First-principles data

Compound, Case, Method, Remark, Result
the reaction HCOOH* → HCOO* + H* on Rh(111) precovered with 3.0 CH2CHCH2 per nm², 1.01 nm² cell, harmonic transition-state theory on r2SCAN+rVV10//rev-vdW-DF2, the same calculation in rev-vdW-DF2 missed its lab check on clean surfaces' barriers; any barrier to entering the layer is left out; the slab's lower magnetic state isn't used, decadic logarithm of the reactive sticking coefficient at 300 °C in the absence of blocking by the layer 0.0
bond-breaking step HCOOH* → HCO* + OH* on Ir(111) with a pre-adsorbed (Cp) layer of 1.9 nm⁻², in-plane cell area 1.61 nm², harmonic transition-state theory on optB88-vdW//rev-vdW-DF2, the same calculation in rev-vdW-DF2 missed its lab check on clean surfaces' barriers; the layer has a lower arrangement that the search missed; any barrier to entering the layer is left out, decadic logarithm of the reactive sticking coefficient at 300 °C in the absence of blocking by the layer -1.9
decomposition of surface-bound MoF5 to surface-bound MoF4 and F on Mo(110) with 10.7 coadsorbed O atoms per nm², in-plane cell area 1.12 nm², harmonic transition-state theory on RPBE//rev-vdW-DF2, "the layer has a lower arrangement that the search missed; the barrier may be too high, as the path starts above the reactants' lowest state; the layer rearranges into a higher form than its reference, and a lower one may exist; may be too fast, as any rise to the separated fragments isn't counted", decadic logarithm of the reactive sticking coefficient at 300 °C in the absence of blocking by the layer -14.8
reaction CH3CH(CH3)OH* → CH3C(CH3)OH* + H* on Ru(0001) precovered with 2.9 TMM per nm², "1.02 nm² cell, tmm: trimethylenemethane", harmonic transition-state theory on RPBE//rev-vdW-DF2, "may be too fast, as any rise to the separated fragments isn't counted", decadic logarithm of the reactive sticking coefficient at 300 °C in the absence of blocking by the layer -31.7
fragmentation of adsorbed Si3H8 into adsorbed SiH3SiH2SiH2 and one hydrogen adatom on the Si-terminated (111) face of C54 TiSi2 precovered with iodine at an areal density of 5.9 atoms/nm², in-plane cell area 1.36 nm², harmonic transition-state theory on RPBE//rev-vdW-DF2, "the layer has a lower arrangement that the search missed; the layer rearranges into a higher form than its reference, and a lower one may exist; any barrier to entering the layer is left out", decadic logarithm of the reactive sticking coefficient at 300 °C in the absence of blocking by the layer -19.0
reaction CoCp(CO)2* → CoCp(CO)* + CO* on Co/Si-terminated CoSi(100) precovered with 6.4 Cl per nm², in-plane cell area 1.56 nm², harmonic transition-state theory on r2SCAN+rVV10//rev-vdW-DF2, "the same calculation in rev-vdW-DF2 missed its lab check on clean surfaces' barriers; the barrier may be too high, as the path starts above the reactants' lowest state; any barrier to entering the layer is left out; the slab's lower magnetic state isn't used; may be too fast, as any rise to the separated fragments isn't counted", decadic logarithm of the reactive sticking coefficient at 300 °C in the absence of blocking by the layer -1.2
reaction Co(iPr-amd)2* → Co(CH3CH(CH3)NC(CH2)NCH(CH3)CH3)(iPr-amd)* + H* on Si-terminated CoSi2(111) precovered with 4.0 I per nm², "1.49 nm² cell, iPr-amd: N,N'-diisopropylacetamidinate", harmonic transition-state theory on r2SCAN+rVV10//rev-vdW-DF2, "the same calculation in rev-vdW-DF2 missed its lab check on clean surfaces' barriers; any barrier to entering the layer is left out; may be too fast, as any rise to the separated fragments isn't counted; may be bound too weakly, as this method favours another spin", decadic logarithm of the reactive sticking coefficient at 300 °C in the absence of blocking by the layer -13.0
the reaction SiH2I2* → SiHI2* + H* on Ni/Si-terminated NiSi(111) precovered with 7.8 Ni per nm², 1.16 nm² cell, harmonic transition-state theory on optB88-vdW//rev-vdW-DF2, "the same calculation in rev-vdW-DF2 missed its lab check on clean surfaces' barriers; the path may rise further; only an estimate, as no saddle converged; further bonds break past the saddle", log10 of the reactive uptake coefficient per gas-surface collision at T = 300 °C 0.0
Cl transfer to the surface (WO2Cl2* → WO2Cl* + Cl*) on the Si-terminated (112) slab of tetragonal WSi2 with a preadsorbed I layer of 5.6 atoms nm⁻², in-plane cell area 1.24 nm², harmonic transition-state theory on r2SCAN+rVV10//rev-vdW-DF2, "the same calculation in rev-vdW-DF2 missed its lab check on clean surfaces' barriers; the saddle has no imaginary mode on a rigid slab; the surface itself rearranges; counts from the reactant's rearranged layer; the top may be too high, as its layer is in a higher form than the reactant's; may include a further rebuilding of the surface; may be too fast, as any rise to the separated fragments isn't counted", decadic logarithm of the reactive sticking coefficient at 300 °C in the absence of blocking by the layer 0.0
the reaction Al(N(CH3)2)3* → Al(N(CH3)2)2* + N(CH3)2* on Al/Ni-terminated NiAl(110) precovered with 1.2 iPr-amd per nm², "1.64 nm² cell, iPr-amd: N,N'-diisopropylacetamidinate", harmonic transition-state theory on optB88-vdW//rev-vdW-DF2, "the same calculation in rev-vdW-DF2 missed its lab check on clean surfaces' barriers; any barrier to entering the layer is left out; may be too fast, as any rise to the separated fragments isn't counted", decadic logarithm of the reactive sticking coefficient at 300 °C in the absence of blocking by the layer 0.0
the reaction NbCl5* → NbCl4* + Cl* on Si-terminated NbSi2(10-12) precovered with 7.8 Cl per nm², 1.53 nm² cell, harmonic transition-state theory on r2SCAN+rVV10//rev-vdW-DF2, "the same calculation in rev-vdW-DF2 missed its lab check on clean surfaces' barriers; the layer has a lower arrangement that the search missed; the saddle has no imaginary mode on a rigid slab; the surface itself rearranges; the layer rearranges into a higher form than its reference, and a lower one may exist; may be too fast, as any rise to the separated fragments isn't counted", decadic logarithm of the reactive sticking coefficient at 300 °C in the absence of blocking by the layer -25.0
H elimination from adsorbed Pt(CH2CHCH2)2 to adsorbed Pt(CH2CHCH2)(CH2CHCH) on Si-terminated PtSi(011) (lattice axes b < a < c) carrying 5.7 I/nm², in-plane cell area 1.58 nm², harmonic transition-state theory on rev-vdW-DF2, "this method missed its lab check on clean surfaces' barriers; only an estimate, as no saddle converged; may be too fast, as any rise to the separated fragments isn't counted", decadic logarithm of the reactive sticking coefficient at 300 °C in the absence of blocking by the layer -8.3
reaction AlH3(N(CH3)3)* → AlH2(N(CH3)3)* + H* on Al/Ir-terminated IrAl(110) precovered with 9.8 F per nm², in-plane cell area 1.02 nm², harmonic transition-state theory on rev-vdW-DF2, "this method missed its lab check on clean surfaces' barriers; the layer has a lower arrangement that the search missed; the surface itself rearranges; counts from the reactant's rearranged layer; the top may be too high, as its layer is in a higher form than the reactant's; the search may have missed a lower arrangement of the layer; may include a further rebuilding of the surface; may be too fast, as any rise to the separated fragments isn't counted", decadic logarithm of the reactive sticking coefficient at 300 °C in the absence of blocking by the layer 0.0